First-principles data

Formula & Space group & Theory & ΔHf [eV per atom] \\
\hline
Pb3STe2 & Cmmm & PET-OMat-S (machine-learned potential) & -0.4 \\
NbWCN & P3m1 & SevenNet-l3i5 (machine-learned potential) & -0.3 \\